Simulation summary

| crystal | space group | functional | result |
|---|---|---|---|
| tetragonal GaVMoO6 | #102 | r²SCAN+U | elastic constant C11 331 GPa; elastic constant C12 207 GPa; elastic constant C13 178 GPa; elastic constant C33 426 GPa; elastic constant C44 133 GPa; elastic constant C66 214 GPa |
| Pr6N3S4Br | Pnma | DFT (r2SCAN) | elastic constant C44 37.5 GPa; elastic constant C55 34.0 GPa; elastic constant C66 47.4 GPa |
| Sc2Mn5B4 | Fmmm | DFT (r2SCAN) | elastic constant C44 124 GPa; elastic constant C55 70.5 GPa; elastic constant C66 71.5 GPa |
| monoclinic Ni3Te2 | #11 | DFT (r2SCAN) | elastic constant C46 -2.8 GPa |
| monoclinic Tl3Sr2USe6 | #12 | r²SCAN+rVV10 | elastic constant C44 23.2 GPa; elastic constant C55 25.0 GPa; elastic constant C66 20.1 GPa; elastic constant C15 -8.4 GPa; elastic constant C25 9.1 GPa; elastic constant C35 1.0 GPa |
| hexagonal BaZnSi | #194 | DFT (r2SCAN) | elastic constant C11 102 GPa; elastic constant C12 20.8 GPa; elastic constant C13 26.9 GPa; elastic constant C33 82.5 GPa; elastic constant C44 32.1 GPa |
| triclinic C12H10Br2N2Zn | #2 | r²SCAN+rVV10 | elastic constant C11 17.6 GPa; elastic constant C12 10.9 GPa; elastic constant C13 12.3 GPa; elastic constant C22 17.5 GPa; elastic constant C23 10.6 GPa; elastic constant C33 18.1 GPa |
| CuAl | C2/m | DFT (r2SCAN) | elastic constant C46 -6.9 GPa |
| monoclinic SrCa3Zn | #8 | DFT (r2SCAN) | elastic constant C44 15.2 GPa; elastic constant C55 8.0 GPa; elastic constant C66 14.5 GPa; elastic constant C15 -2.2 GPa; elastic constant C25 0.4 GPa; elastic constant C35 0.8 GPa |
| tetragonal BaMnGe | #129 | DFT (r2SCAN) | elastic constant C11 87.5 GPa; elastic constant C12 5.0 GPa; elastic constant C13 19.6 GPa; elastic constant C33 32.2 GPa; elastic constant C44 19.9 GPa; elastic constant C66 36.2 GPa |
| orthorhombic TiPtIn2 | #63 | DFT (r2SCAN) | elastic constant C44 16.9 GPa; elastic constant C55 77.3 GPa; elastic constant C66 15.8 GPa |
| orthorhombic Gd2IrO6 | #19 | DFT (r2SCAN) | elastic constant C44 52.9 GPa; elastic constant C55 61.4 GPa; elastic constant C66 69.7 GPa |
| hexagonal TaMoRh6 | #187 | DFT (r2SCAN) | elastic constant C11 494 GPa; elastic constant C12 184 GPa; elastic constant C13 180 GPa; elastic constant C33 550 GPa; elastic constant C44 124 GPa |
| orthorhombic Y4O4Se3 | #38 | DFT (r2SCAN) | elastic constant C11 199 GPa; elastic constant C12 51.9 GPa; elastic constant C13 48.2 GPa; elastic constant C22 205 GPa; elastic constant C23 60.8 GPa; elastic constant C33 146 GPa |
| antiperovskite Pr3InN | #221 | r²SCAN+rVV10 | elastic constant C11 165 GPa; elastic constant C12 37.8 GPa; elastic constant C44 50.8 GPa |
| orthorhombic La2(SeO3)3 | #62 | DFT (r2SCAN) | elastic constant C44 13.3 GPa; elastic constant C55 35.8 GPa; elastic constant C66 21.8 GPa |